Calculated properties

Task: estimate the DFT-HSE06 result for IrNiSi2 (Pmn21).
Answer: calculated band gap 0.00 eV